{"compound": "amorphous ternary oxide containing indium and gallium in a mole ratio of 1 to 5", "system": "Ga atom (with a share of the trapped electrons; neighbours O at 1.88, 1.88 and 1.93 Å; nearest metal Ga at 2.47 Å; 1.5 Å from the defect) at an O vacancy with one H 2.8 Å away (charge -1; as H on metal; the missing O was bonded to 3 Ga; the metals nearest to the vacant site are Ga at 1.5 Å, Ga at 1.7 Å, Ga at 2.2 Å, Ga at 3.2 Å and Ga at 3.3 Å)", "method": "DFT (r2SCAN)", "remark": "not checked against measurements; a learned potential made the glass; metals trap two of the electrons, and in HSE06 such forms are almost never as stable as charge +1; without the cell's charged background, about 0.2 eV higher per unit of positive charge; with the core hole its sign may differ", "Ga 1s XPS binding energy shift (initial-state approximation) referenced to the mean of all Ga sites in the defect-free film [eV]": -0.07, "initial-state contribution to the Ga 1s binding energy shift, referenced to the same atom with no defect present [eV]": 0.08}
{"compound": "amorphous In-Ga-Zn oxide (In:Ga:Zn = 1:4:1)", "system": "Ga atom (bonded to 5 O; 2.27 Å from the defect) at interstitial H (charge -1; as a hydroxyl; nearest metals Ga at 2.3 Å, Ga at 2.4 Å, Ga at 2.6 Å, Ga at 2.7 Å and Ga at 2.8 Å)", "method": "DFT (r2SCAN)", "remark": "not checked against measurements; a learned potential made the glass; metals trap two of the electrons, and in HSE06 such forms are almost never as stable as charge +1; includes a lasting rearrangement of the glass; without the cell's charged background, about 0.2 eV higher per unit of positive charge; with the core hole its sign may differ", "Ga 1s XPS binding energy shift (initial-state approximation) referenced to the mean of all Ga sites in the defect-free film [eV]": -0.08, "initial-state contribution to the Ga 1s binding energy shift, referenced to the same atom with no defect present [eV]": 0.05}
{"compound": "amorphous Ga-Zn oxide (Ga:Zn = 2:1)", "system": "Ga atom (bonded to 5 O; to 4 O without the defect; 2.65 Å from the defect) at interstitial H (charge -1; as a hydroxyl; nearest metals Ga at 2.4 Å, Ga at 2.4 Å, Ga at 2.6 Å, Ga at 2.9 Å and Ga at 3.0 Å)", "method": "DFT (r2SCAN)", "remark": "not checked against measurements; a learned potential made the glass; metals trap two of the electrons; includes a lasting rearrangement of the glass; without the cell's charged background, about 0.2 eV higher per unit of positive charge; with the core hole its sign may differ", "Ga 1s XPS binding energy shift (initial-state approximation) referenced to the mean of all Ga sites in the defect-free film [eV]": 0.03, "initial-state contribution to the Ga 1s binding energy shift, referenced to the same atom with no defect present [eV]": -0.58}
{"compound": "amorphous ternary oxide containing indium and gallium in a mole ratio of 1 to 2", "system": "Ga atom (bonded to 4 O; to 5 O without the defect; 2.30 Å from the defect) at an O vacancy with one H 4.3 Å away (charge +1; as H on metal; the missing O was bonded to 1 In and 2 Ga; the metals nearest to the vacant site are Ga at 1.9 Å, In at 2.0 Å, Ga at 2.3 Å, In at 2.9 Å and Ga at 3.5 Å)", "method": "DFT (r2SCAN)", "remark": "not checked against measurements; a learned potential made the glass; without the cell's charged background, about 0.2 eV higher per unit of positive charge; with the core hole its sign may differ", "Ga 1s XPS binding energy shift (initial-state approximation) referenced to the mean of all Ga sites in the defect-free film [eV]": 0.51, "initial-state contribution to the Ga 1s binding energy shift, referenced to the same atom with no defect present [eV]": 0.84}
{"compound": "amorphous In-Ga-Zn oxide (In:Ga:Zn = 1:1:2)", "system": "Ga atom (bonded to 4 O; 3.58 Å from the defect) at interstitial H (charge -1; as H on metal; nearest metals Ga at 1.7 Å, Zn at 2.2 Å, In at 2.2 Å, Zn at 2.8 Å and In at 3.1 Å)", "method": "DFT (r2SCAN)", "remark": "not checked against measurements; a learned potential made the glass; usually not the lowest form at this charge; without the cell's charged background, about 0.2 eV higher per unit of positive charge; with the core hole its sign may differ", "Ga 1s XPS binding energy shift (initial-state approximation) referenced to the mean of all Ga sites in the defect-free film [eV]": 0.10, "initial-state contribution to the Ga 1s binding energy shift, referenced to the same atom with no defect present [eV]": 0.01}
{"compound": "a-Ga₂O₃", "system": "Ga atom (bonded to 5 O; 3.58 Å from the defect) at interstitial H (charge -1; as H on metal; nearest metals Ga at 1.5 Å, Ga at 2.6 Å, Ga at 3.4 Å, Ga at 3.4 Å and Ga at 3.5 Å)", "method": "DFT (r2SCAN)", "remark": "not checked against measurements; a learned potential made the glass; usually not the lowest form at this charge; without the cell's charged background, about 0.2 eV higher per unit of positive charge; with the core hole its sign may differ", "Ga 1s XPS binding energy shift (initial-state approximation) referenced to the mean of all Ga sites in the defect-free film [eV]": -0.59, "initial-state contribution to the Ga 1s binding energy shift, referenced to the same atom with no defect present [eV]": 0.10}
{"compound": "amorphous indium gallium zinc oxide with an atomic ratio of In:Ga:Zn = 1:2:1", "system": "Ga atom (bonded to 4 O and 1 H; to 4 O without the defect; 1.86 Å from the defect) at interstitial H (charge -1; as H on metal; nearest metals Zn at 1.6 Å, Ga at 1.9 Å, Ga at 3.0 Å, Ga at 3.1 Å and Ga at 3.2 Å)", "method": "DFT (r2SCAN)", "remark": "not checked against measurements; a learned potential made the glass; usually not the lowest form at this charge; without the cell's charged background, about 0.2 eV higher per unit of positive charge; with the core hole its sign may differ", "Ga 1s XPS binding energy shift (initial-state approximation) referenced to the mean of all Ga sites in the defect-free film [eV]": 0.07, "initial-state contribution to the Ga 1s binding energy shift, referenced to the same atom with no defect present [eV]": -0.07}
{"compound": "amorphous ternary oxide containing indium and gallium in a mole ratio of 3 to 1", "system": "Ga atom (bonded to 4 O; 4.00 Å from the defect) at an O vacancy (charge +2; the missing O was bonded to 2 In and 1 Ga; nearest metals In at 2.3 Å, Ga at 2.3 Å, In at 2.4 Å, Ga at 3.2 Å and In at 3.4 Å)", "method": "DFT (r2SCAN)", "remark": "not checked against measurements; a learned potential made the glass; includes a lasting rearrangement of the glass; without the cell's charged background, about 0.2 eV higher per unit of positive charge; with the core hole its sign may differ", "Ga 1s XPS binding energy shift (initial-state approximation) referenced to the mean of all Ga sites in the defect-free film [eV]": 0.29, "initial-state contribution to the Ga 1s binding energy shift, referenced to the same atom with no defect present [eV]": 0.42}